Si–O bond cleavage in Si(OSiH3)(OH)2-OSiH3 (SiO2 cluster model) by two HF molecules in aqueous solution, reactants plus 3 explicit H2O, preformed etchant complex conc. 1 M, associative mechanism by LC-ωPBE-D3(BJ)/SMD//B3LYP-D4 (remark: this method missed its lab check; in ωB97M-V/SMD it lies below a neighboring minimum, so is no barrier from that side) => free energy of the hydrogen-transfer transition state TS2 with respect to the isolated reactants at 25 °C 44.5 kJ mol⁻¹
a-SiO2 with a surface OH coverage of 4.1 per nm², reaction [C2F3O2]* + Ru(EtCp)2 → EtCp* + [C2F3O2]Ru(EtCp) (Ru(EtCp)2 = bis(ethylcyclopentadienyl)ruthenium) at a full inhibitor layer of CF3COOH (bound by CF3COOH + OH* → C2O2F3* + H2O; 3.4 per nm²), slab cell with a surface area of 1.45 nm² by optB88-vdW//r2SCAN+rVV10 (remark: not checked against measurements; one patch of a glass that a learned potential made; the slab has a lower form) => ΔE, separated reactants → adsorbed products 1.49 eV, reaction energy between isolated reactants and isolated products 2.21 eV
low-density non-crystalline InGaZnO4 (mass density 5.24 g/cm³), O atom (of a hydroxyl; neighbours In at 2.11 Å (which has 5 O), Zn at 2.17 Å (4 O), Zn at 2.19 Å (4 O); H at 0.973 Å; 0.97 Å from the defect) at interstitial H (charge +1; as a hydroxyl; nearest metals In at 2.6 Å, Zn at 2.7 Å, Zn at 2.7 Å, Zn at 2.7 Å and Ga at 3.3 Å) by HSE06 ΔSCF on r2SCAN geometries (remark: a learned potential made the glass; without the cell's charged background, about 0.2 eV higher per unit of positive charge) => O 1s core-level shift (CLS) from the mean O binding energy in the pristine film 2.06 eV
gaseous MoCl2(CO)3⁻, doublet, anion of: tricarbonyldichloromolybdenum by ωB97X-D3(BJ) => min. Mo-Cl distance (centre to ligand) 2.411 Å, maximum Mo–Cl distance (central atom to ligand) 2.424 Å, min. Mo-C distance (centre to ligand) 1.911 Å, maximum Mo–C distance (central atom to ligand) 1.983 Å, smallest C–Mo–C bond angle 80 degrees, largest ∠C–Mo–C 91 degrees
adsorbed TiF3 on Al-terminated Al3Ti(110) by detailed balance with unit sticking on RPBE//rev-vdW-DF2 (remark: the same calculation in rev-vdW-DF2 missed its lab check on binding energies) => log₁₀ of the desorption rate coefficient in s⁻¹ at 200 °C 2.3, log₁₀ of the desorption rate coefficient in s⁻¹ at 300 °C 5.0, log₁₀ of the desorption rate coefficient in s⁻¹ at 400 °C 6.9
indium zinc oxide (amorphous, 1 In per 2 Zn), In atom (bonded to 5 O; to 6 O without the defect; 2.62 Å from the defect) at an O vacancy holding two H (charge 0; as two H on metals; the missing O was bonded to 4 In; nearest metals In at 2.3 Å, In at 2.6 Å, In at 2.6 Å, In at 2.8 Å and Zn at 3.0 Å) by DFT (r2SCAN) (remark: not checked against measurements; a learned potential made the glass; with the core hole its sign may differ) => initial-state chemical shift of the In 1s binding energy from its mean in the defect-free film -0.26 eV, initial-state ΔBE(In 1s) vs. the same atom without the defect 0.04 eV
a single Rh adatom on Rh(111) with Cr in a quarter of its top layer by transition-state theory on r2SCAN+rVV10 with PBEsol's prefactor (remark: not checked against measurements; the program warned about an electronic state; the added element's arrangement is assumed) => per-path rate constant for hopping in the lowest-barrier direction at 25 °C 6e+08 s⁻¹, per-path rate constant for hopping in the lowest-barrier direction at 100 °C 3.1e+09 s⁻¹, per-path rate constant for hopping in the lowest-barrier direction at 250 °C 2e+10 s⁻¹, per-path rate constant for hopping in the lowest-barrier direction at 400 °C 5.5e+10 s⁻¹
Cu [Fm-3m], free-standing 1.24 nm thick (111) film, 6 atomic layers, with 9 F atoms/nm² adsorbed in an ordered layer on the top face by RPBE on rescaled r2SCAN geometries (remark: not checked against measurements) => adsorption energy per F atom relative to ½ F2 (negative = bound, no ZPE) -2.44 eV
bare molybdenum(110), reaction MoCl5 → MoCl4* + Cl* at a full inhibitor layer of benzenethiol (bound by PhSH → C6H5* + S* + ½ H2; 2.0 per nm²), less one molecule per cell,, slab cell with a surface area of 1.54 nm² by rev-vdW-DF2//r2SCAN+rVV10 (remark: not checked against measurements; other bonds change too) => ΔE, separated reactants → adsorbed products -6.66 eV
the gas-phase dissociative ionization e⁻ + WCl3(NH2) → WCl2(NH2)⁺ + Cl + 2 e⁻ by r2SCAN-D4//ωB97X-D3(BJ) (remark: not checked against measurements; a ground state's spin is unsure) => thermochemical onset at 0 K 11.40 eV
substitutional N at the O site in a-InGaZnO with In:Ga:Zn = 4:2:3, averaged across sites, EF at the CBM, relative to half the N2 and half the O2 energies by DFT (r2SCAN) (remark: a learned potential made the glass; not checked against measurements, and a related check on crystals missed) => defect formation energy, q = +1 5.35 eV, defect formation energy, q = -1 4.18 eV
amorphous Al2O3 with 7.2 OH per nm², reaction [C8H17S]* + MoCl5 → Cl* + [C8H17S]MoCl4 at a full inhibitor layer of 1-octanethiol (bound by OctSH + OH* → C8H17S* + H2O; 4.5 per nm²), less one molecule per cell,, 1.11 nm² cell by rev-vdW-DF2//r2SCAN+rVV10 (remark: not checked against measurements; one patch of a glass that a learned potential made; the slab has a lower form) => reaction energy between isolated reactants and isolated products -0.18 eV
Ni(CH2CHCH)Cp adsorbed on Al/Ni-terminated NiAl(110) by r2SCAN+rVV10//rev-vdW-DF2 (remark: the same calculation in rev-vdW-DF2 missed its lab check) => formation energy referenced to solid Ni and gas-phase CH4 and H2 9.47 eV
Si, In–Fe defect pair (In_Si–Fe_i), charge 0, spin 3/2, about C2v symmetry, nucleus: Si with 4 Si at 2.35 to 2.36 Å, 4.57 Å from the atom with the most spin, mean of 2 alike by r2SCAN on HSE06 geometries (remark: the isotropic part lacks core polarization) => isotropic ²⁹Si hyperfine parameter A_iso -3.92 MHz, A_dip(²⁹Si) (A∥ = A_iso + 2A_dip) -0.36 MHz
the gas-phase dissociative ionization e⁻ + GaH2(OtBu) → GaH(OtBu) + H⁺ + 2 e⁻ by CCSD(T)//ωB97X-D3(BJ) (remark: not checked against measurements) => thermochemical onset at 0 K 16.98 eV
amorphous SiBCN with 8% H (modelled as Si28B24N54C8H10), reaction Si-N + H2O → Si-OH + H-N of one molecule with one Si-N bond, at one 1.72 Å bond picked as typical, with the attacked Si bonded to 3 N and 1 C, and the leaving N to 1 B and 2 Si at angles of 108° and 117° to the bond by r2SCAN on r2SCAN+rVV10 geometries (remark: barely checked against measurements; the glass is a bond-switching model; other bonds change too; this glass's gap and easiest reactions may be those of defects; probably about 0.2 eV too low, to judge by coupled cluster on molecules; the attacked bond doesn't fully break) => reaction barrier measured from the free molecule and the empty glass 3.45 eV
monoclinic HfO2 [P2_1/c], substitutional Ru on the Hf site (RuHf), charge +1, spin 3/2, about C1 symmetry, nucleus: Hf with 7 O at 2.03 to 2.22 Å, 3.18 Å from the atom with the most spin by PBEsol on HSE06 geometries (remark: hardly checked against measurements for such a metal; the isotropic part lacks core polarization) => ¹⁷⁷Hf isotropic hyperfine parameter a_iso 10.2 MHz, ¹⁷⁷Hf dipolar HFC A_dip (A∥ = A_iso + 2A_dip) 0.97 MHz
the gas-phase dissociative ionization e⁻ + AuMe(C2H4) → AuMe + C2H4⁺ + 2 e⁻ by B2GP-PLYP-D3(BJ)//ωB97X-D3(BJ) (remark: not checked against measurements) => thermochemical onset at 0 K 11.50 eV
MIM structure with a monoclinic HfO2(010) dielectric, TiN(001) electrodes and 3.7 × 10¹⁴ cm⁻² of excess O, Ti atom (bonded to 1 O at 1.92 Å, 4 N at 1.94 to 2.13 Å and 1 F at 2.33 Å; bonded to the added F; in the electrode's outer plane) at F on N's site (in the electrode's outer plane) in a stack by DFT (r2SCAN) (remark: one small model of the interface) => ground-state net Bader charge on the titanium atom 2.00 e
adsorbate-free β-Si3N4(0001), O atom (bonded to H and C) of intact adsorbed acetic acid, coverage 0.67 × 10¹⁴ cm⁻² by HSE06 ΔSCF on r2SCAN+rVV10 geometries (remark: not checked against measurements; the surface is metastable, as it has a lower form; at best metastable, as a reacted form is lower) => O 1s binding energy shift relative to O bonded to H and C in gas-phase AcOH -2.15 eV
vacancy left by removing one Si atom from the Si/Ti-terminated (010) surface of FeB-type TiSi, without surface reconstruction by RPBE (remark: the same calculation in r2SCAN missed its lab check on pure metals' adatoms; uses lower magnetic states in which it wasn't relaxed; this ideal face wouldn't be stable in equilibrium) => barrier height for migration along the [001] direction 2.19 eV, diffusion activation energy Q = E_f + Em along [001], stoichiometric crystal at 300 °C 3.49 eV, migration energy perpendicular to [001] 1.00 eV, Arrhenius activation energy for diffusion (formation + migration) at right angles to [001], stoichiometric material at 300 °C 2.30 eV
5-atom platinum cluster on the (0001) surface of titanium, lowest total energy among the structures sampled, no cluster-surface reaction by RPBE (remark: the same calculation in r2SCAN+rVV10 missed its lab check; a larger cell may hold a lower, longer shape; the slab's magnetism may be an artefact) => binding energy of one atom to the rest of the adsorbed cluster, relative to an isolated adatom (positive if bound) -0.06 eV
amorphous In-Ga-Zn oxide (In:Ga:Zn = 1:3:2), O atom (bonded to 1 In and 2 Ga; 3.10 Å from the defect) at an O vacancy holding one H (charge +1; as H on metal; the missing O was bonded to 1 In and 2 Ga; nearest metals Ga at 1.9 Å, Ga at 1.9 Å, In at 2.7 Å, Zn at 3.4 Å and In at 3.5 Å) by DFT (r2SCAN) (remark: not checked against measurements; a learned potential made the glass; without the cell's charged background, about 0.2 eV higher per unit of positive charge; with the core hole its sign may differ) => initial-state chemical shift of the O 1s binding energy from its mean in the defect-free film 0.46 eV, initial-state ΔBE(O 1s) vs. the same atom without the defect 0.22 eV
subsurface interstitial Cl under the Al-terminated θ-CuAl2(001) surface, 1.4 Cl atoms/nm², most stable site up to 2.15 Å deep by rev-vdW-DF2 => wavenumber ν̃ of the lowest of three localised chlorine vibrations in a static lattice 123 cm⁻¹, Cl vibrational frequency (second highest of three modes, frozen lattice) 169 cm⁻¹, highest of the three vibrational frequencies of Cl (host atoms fixed) 288 cm⁻¹